Crystal  Case  Functional  Remark  Result
rearranged form of amorphous Al2O3 with F, after adsorbing 7.2 HF per nm²  reaction HF(g) → HF(surface, split or whole), 1.11 nm² cell  r²SCAN+rVV10  not checked against measurements; a rebuilt layer, which a real surface needn't reach; one patch of a glass that a learned potential made  mean ΔE_rxn from zero up to this coverage -1.40 eV; interval-averaged reaction energy (coverage from 5.4/nm² to the current coverage) -1.23 eV
c-Si  Tl_Si, charge 0, spin 1/2, about C3v symmetry, nucleus: Tl with 4 Si at 2.52 to 2.64 Å, part of the defect, 2.64 Å from the atom with the most spin  PBEsol on HSE06 geometries  probably depends on the cell's size; the isotropic part lacks core polarization  isotropic ²⁰⁵Tl hyperfine coupling a -343 MHz; axial ²⁰⁵Tl hyperfine coupling b (A∥ = a + 2b) 238 MHz
Cl solute at the Σ9(221)[1-10] STGB in fcc Cu  most open Cu substitutional site, solute coverage 1/0.77 nm⁻²  r2SCAN meta-GGA  this method missed its lab check  segregation energy ΔE_seg from a bulk Cu substitutional site (negative if bound) -0.72 eV
bare AlN(10-10)  etch step Br2(g) → Br (on 1 Al and 1 N) + Br (on 1 Al) (Br2 breaking its Br-Br bond), 0.93 nm² cell  r²SCAN+rVV10  -  calculated pre-reaction bandgap of the thin slab with surface states 3.12 eV; calculated electronic band gap of the thin slab in the transition structure, with surface states included 2.36 eV; calculated band gap of the thin slab with adsorbed products, including surface states 2.10 eV
SrMoO3/t-BaTiO3 (P4mm)/SrMoO3 (001) junction with MoO2-terminated electrodes at zero bias (short circuit)  17 cation planes thick, ending in BaO, cubic perovskite SrMoO3 strained to fit the film, abrupt single-domain model, planes counted from the interface that the polarization points away from  r²SCAN+rVV10  not checked against measurements  local density of states at the Fermi energy in cation plane 13 0.0036 per eV per cation; local density of states at the Fermi energy in cation plane 14 0.35 per eV per cation; local density of states at the Fermi energy in cation plane 15 0.0054 per eV per cation; local density of states at the Fermi energy in cation plane 16 0.43 per eV per cation; local density of states at the Fermi energy in cation plane 17 0.014 per eV per cation
gaseous As(NMe2)3  name: tris(dimethylamino)arsine  ωB97M-V//ωB97X-D3(BJ)  not checked against measurements  VIE 7.66 eV; IP_ad 7.27 eV
CuAu-I ordered In0.5Ga0.5As  H_i–Va_As complex, In and Ga in alternate (001) planes (the real alloy is mostly random), charge +2, atom: As with 2 Ga at 2.49 Å and 2 In at 2.66 to 2.68 Å, 4.0 Å from the defect  HSE06 ΔSCF on r²SCAN geometries  such values missed their lab check; one k-point can split like atoms by about 0.3 eV  change in arsenic 3d binding energy from its perfect-crystal value 0.55 eV
a single Ru adatom on W(110) with Al in a quarter of its top layer  -  DFT (PBEsol)  not checked against measurements; the added element's arrangement is assumed  minimum activation energy for surface diffusion by hopping 1.234 eV
SnO2 (P42/mnm) with H on 2.08% of the O sites (1.1×10²¹ cm⁻³)  periodic array of neutral dopants, at the undoped r2SCAN lattice, no spin-orbit coupling  r2SCAN meta-GGA  not checked against measurements  Fermi level relative to the conduction band minimum in the rigid-band model of the undoped host with the same number of electrons 1.293 eV; density of states at the Fermi energy for a rigid-band model of the pristine host with equal electron density 1.8e+21 per eV per cm³
amorphous TiO2 with 4.1 OH per nm², carrying the product of O-H* + Ru(EtCp)2 → O-Ru(EtCp)* + EtCpH  reaction Ru(EtCp)* + H2 → RuH(EtCp)* + H* (with that H on an atom that held the fragment), 1.46 nm² cell  r²SCAN+rVV10  not checked against measurements; one patch of a glass that a learned potential made  transition-state level, with the zero of energy at the separated reactants 0.29 eV; reaction energy to the adsorbed products, relative to the separated reactants -0.68 eV
amorphous form of InGaZnO4  O atom (bonded to 2 In, 1 Ga and 1 Zn; 2.91 Å from the defect) at an O vacancy (charge +2; the missing O was bonded to 1 In and 2 Zn; nearest metals In at 2.2 Å, Zn at 2.4 Å, Zn at 2.5 Å, Ga at 2.7 Å and Ga at 2.8 Å)  LAK on r²SCAN geometries  such values missed their lab check; a learned potential made the glass  ¹⁷O C_Q -1.52 MHz
amorphous Si3N4, surface groups: 4.3 NH2/nm² + 4.3 NH/nm²  tricarbonyl(trimethylenemethane)ruthenium adsorbed on a full inhibitor layer of 2,2,6,6-tetramethyl-3,5-heptanedione (enol) (bound by Hthd + NH2* → C11H19O2* + NH3; 1.7 per nm²), less one molecule per cell,, simulation cell cross-section 1.16 nm²  ωB97M-V//r²SCAN+rVV10  not checked against measurements; one patch of a glass that a learned potential made; the reference layer relaxed to a lower form; the slab has a lower form  E_ads of the molecule (negative = bound) -0.89 eV